Simulation summary

* RbCeZn2Cl8 in R-3: HSE06 largest sphere-integrated Ce moment magnitude 0.98 Bohr magnetons
* ZrTiZnIn in P4mm: r2SCAN ΔHf -0.3 eV atom⁻¹
* ScFeCo2C in P4/mmm: r2SCAN highest spin moment in any atom-centred sphere 1.65 Bohr magnetons
* BaPdBi in P-6m2: r2SCAN+rVV10 Fermi-level DOS including spin-orbit effects 0.68 per eV per atom